| Compound | Space group | Functional | Average DOS within approximately ±0.4 eV of the Fermi level [states/eV per atom] |
|---|---|---|---|
| Na | Im-3m | DFT (r2SCAN) | 0.439 |
| barium (Ba) | Fm-3m, cubic | DFT (PBEsol) | 1.683 |